Simulation summary

Q: What does DFT-HSE06 give for Ni3Sn-type Ni3In (4 GPa) (remark: doubtful)?
A: The volume is 12.8 Å³ per atom.

Task: estimate the DFT-HSE06 result for Cu6CAs2 in P-31m (at 10 GPa).
Answer: volume 12.7 Å³ per atom

Q: What does PET-OMat-S (machine-learned potential) give for In4NPAs2 in P3m1 (2 GPa)?
A: The volume is 24.4 Å³ per atom.

Task: estimate the DFT-HSE06 result for Bi2Si2O7 in C2/m.
Answer: volume 13.9 Å³ per atom